Calculated properties

## Al(CH3)F2 adspecies on the Al termination of NiAl(100)
RPBE//rev-vdW-DF2 results
remark: the same calculation in rev-vdW-DF2 missed its lab check
adsorption energy (negative if bound): -1.84 eV
formation energy (against Al(s), CH4(g), HF(g) and H2(g)): -3.71 eV

## amorphous In-Zn oxide (In:Zn = 1:2), Zn atom (neighbours O at 1.92, 1.95 and 1.99 Å; H at 1.63 Å; nearest metal Zn at 2.80 Å; 1.63 Å from the defect) at an O vacancy holding one H (charge -1; as H on metal; the missing O was bonded to 4 Zn; nearest metals Zn at 1.8 Å, Zn at 1.8 Å, Zn at 2.0 Å, Zn at 2.1 Å and Zn at 2.9 Å)
r2SCAN results
remark: not checked against measurements; a learned potential made the glass; it may ionize in a larger cell; metals trap two of the electrons, and in HSE06 such forms are almost never as stable as charge +1; without the cell's charged background, about 0.2 eV higher per unit of positive charge; with the core hole its sign may differ
initial-state Zn 1s binding-energy shift (relative to its element's mean in the defect-free film): 0.56 eV
initial-state Zn 1s binding-energy shift (relative to the same atom without the defect): 0.64 eV

## one S atom on free-standing monolayer 1H-WS2 with one S vacancy in the upper face, incident from below, resting where it lands
HSE06-D3(BJ) on r2SCAN+rVV10 geometries results
calculated gap between the filled and empty levels at Γ (in a periodic sheet of 80 atoms): 1.90 eV

## amorphous In-Zn-O with In:Zn = 1:1, Zn atom (bonded to 4 O; 2.53 Å from the defect) at interstitial H (charge +1; as a hydroxyl; nearest metals Zn at 2.5 Å, Zn at 2.5 Å, In at 2.6 Å, Zn at 2.9 Å and Zn at 2.9 Å)
r2SCAN results
remark: such values missed their lab check; a learned potential made the glass
quadrupole coupling C_Q of ⁶⁷Zn: -23.4 MHz
field-gradient asymmetry η: 0.47

## amorphous 5:1:3 indium-gallium-zinc oxide, O atom (bonded to 3 In and 1 Zn; 2.69 Å from the defect) at interstitial H (charge -1; as H on metal; nearest metals Zn at 1.7 Å, In at 1.9 Å, In at 2.7 Å, In at 3.3 Å and Ga at 3.3 Å)
r2SCAN results
remark: not checked against measurements; a learned potential made the glass; usually not the lowest form at this charge; without the cell's charged background, about 0.2 eV higher per unit of positive charge; with the core hole its sign may differ
initial-state O 1s binding-energy shift (relative to its element's mean in the defect-free film): 0.03 eV
initial-state O 1s binding-energy shift (relative to the same atom without the defect): -0.25 eV

## a shorted capacitor of wurtzite Al0.67Sc0.33N (0001) between Mo(110) electrodes, 8 cation planes thick, ordered alloy with zigzag chains of the rarer cation, at -2% biaxial strain, bcc Mo strained to fit the film, abrupt single-domain model
r2SCAN+rVV10 results
remark: the same calculation in HSE06 missed its lab check; the electrode is strained by up to 6.3%
electron barrier (interface that the polarization points away from): 1.11 eV
electron barrier (interface that the polarization points toward): 1.76 eV
hole barrier (interface that the polarization points away from): 2.49 eV
hole barrier (interface that the polarization points toward): 1.84 eV

## amorphous 2:1:2 indium-gallium-zinc oxide, O atom (bonded to 2 In and 1 Ga; 2.75 Å from the defect) at an O vacancy with one H 3.5 Å away (charge -1; as H on metal; the missing O was bonded to 2 In and 1 Zn; the metals nearest to the vacant site are In at 1.6 Å, Zn at 1.7 Å, Zn at 1.8 Å, In at 3.6 Å and Zn at 4.0 Å)
r2SCAN results
remark: not checked against measurements; a learned potential made the glass; metals trap two of the electrons, and in HSE06 such forms are almost never as stable as charge +1; without the cell's charged background, about 0.2 eV higher per unit of positive charge; with the core hole its sign may differ
initial-state O 1s binding-energy shift (relative to its element's mean in the defect-free film): 0.23 eV
initial-state O 1s binding-energy shift (relative to the same atom without the defect): -0.18 eV

## gaseous Rh(CO), name: carbonylrhodium
binary-encounter-Bethe (BEB) theory on G0W0 levels//ωB97X-D3(BJ) results
remark: not checked against measurements
electron-impact ionization rate coefficient (Maxwellian electrons, kT = 2 eV): 7.4e-16 m³/s
electron-impact ionization rate coefficient (Maxwellian electrons, kT = 3 eV): 4.3e-15 m³/s
electron-impact ionization rate coefficient (Maxwellian electrons, kT = 5 eV): 2.1e-14 m³/s
electron-impact ionization rate coefficient (Maxwellian electrons, kT = 10 eV): 8.5e-14 m³/s

## an O vacancy with added H near the interface of amorphous ZrO2 on amorphous SiO2, 0.3 Å into the amorphous ZrO2 from interface 1
HISS results
remark: one site in one model; a lower structure may be missing; the passivant doesn't stay bonded at the defect; includes a wider rearrangement of the stack; not checked against measurements
passivation reaction energy (negative if exothermic) exchanging atoms with H2 molecules (Fermi level at mid-gap of amorphous ZrO2): -0.82 eV

## interstitial H in amorphous In-W-Zn-O with an In:W:Zn atomic ratio of 3:1:2, 155-atom model no. 3
HSE06 (relaxed in HSE06) + transition-state theory with r2SCAN prefactors results
remark: a learned potential made the glass; the activation energy is too high, to judge by measurements on In-Ga-Zn oxides
activation energy of the defect's diffusivity (charge +1, 100 to 400 °C): 1.23 eV
log10 of the diffusivity's Arrhenius prefactor in cm²/s (charge +1, 100 to 400 °C): -1.5

## α-cristobalite SiO2(101) with 4.9 Cl per nm² and adsorbed CH4, molecularly adsorbed at 0.61 per nm²
r2SCAN+rVV10 results
deformation energy of the surface: 0.00 eV
deformation energy of the adsorbate: 0.00 eV
interaction energy of the deformed adsorbate and surface: -0.14 eV
nonlocal dispersion term of the adsorption energy: -0.11 eV
zero-point energy change on adsorption: 0.04 eV
highest harmonic wavenumber of the adsorbate: 3152 cm-1

## reaction Co(tmeda)Cl2* → Co(tmeda)Cl* + Cl* on Co/Si-terminated CoSi(100) precovered with 2.6 N(CH3)2 per nm², 1.56 nm² cell, tmeda: tetramethylethylenediamine
r2SCAN+rVV10//rev-vdW-DF2 results
remark: the same calculation in rev-vdW-DF2 missed its lab check on clean surfaces' barriers; the energy of spin polarization is rev-vdW-DF2's; no saddle was found on the path; the slab's lower magnetic state isn't used
energy of the proposed path's top less that on the clean surface, both relative to the gas: 1.66 eV